Calculated properties

NdOCl (P4/nmm) by PBE0 (remark: 4f moments left out) -> net magnetization 0.0 μB per atom
AlSbTe (Pnma, No. 62) by r2SCAN+rVV10 -> net magnetization 0.0 μB per atom
Ba2Te7O16 (P1, No. 1) by HSE06 -> net magnetization 0.0 μB per atom
RhCsTe2 (R-3m, No. 166) by r2SCAN+rVV10 -> net magnetization 0.0 μB per atom
Ta3W2Sb (Pmm2) by r2SCAN+rVV10 -> net magnetization 0.0 μB per atom
Al9Mg5YC10 (Cm, No. 8) by r2SCANh -> net magnetization 0.0 μB per atom
silicon disulfide (SiS2) (P4_2/nmc, No. 137) by HSE06 -> net magnetization 0.0 μB per atom
Na7BiMg2HgTeO12 (C2) by r2SCAN -> net magnetization 0.0 μB per atom
magnesium manganite (MgMn2O4) (I4_1/amd, No. 141) by r2SCAN+U -> net magnetization 0.0 μB per atom [experiment: MgMn2O4 (phase not stated): saturation moment per atom 0.029 μB (4.2 K, approximate)]
Ti3SnO8 (P-4m2) by r2SCAN+U -> net magnetization 0.0 μB per atom
TiSi2O6 (C2/c, No. 15) by HSE06 -> net magnetization 0.0 μB per atom
AgAlSi2As4 (I-42m) by r2SCAN -> net magnetization 0.0 μB per atom